{"formula": "Si–O bond rupture in the SiF3-OSi(NH2)3 cluster model of silicon oxynitride on reaction with H2O in aqueous medium", "case": "3 further explicit waters, in pure water, associative path", "xc": "ωB97M-V/C-PCM//B3LYP-D4", "remark": "this method missed its lab check; a lower path may exist", "activation free energy at 25 °C (largest rise from the reactants or any earlier minimum) [kJ/mol]": 55.6, "log10(k_Eyring/s⁻¹) per bond at 25 °C in pure water": 3.0}